Simulation summary

According to GGA-PBE, the (010) surface of MoPt2-type VNi₂ (3.6 Å slab) has a magnetic moment of 0.62 μB/atom.

According to SevenNet-0 (machine-learned potential), a neutral La self-interstitial in hexagonal La₂O₃ (P-3m1) (La-rich environment, 30 atoms per supercell) has a formation energy of 3.97 eV.

At the r2SCAN+D3(BJ) level, a sheet of Hf4ZrSe10 (C2/m) (2 layers) shows an electron affinity of 5.05 eV.

At the GGA-PBE level, a two-dimensional crystal of 1T-PtSe₂ (N = 5 layers) shows a work function of 4.71 eV.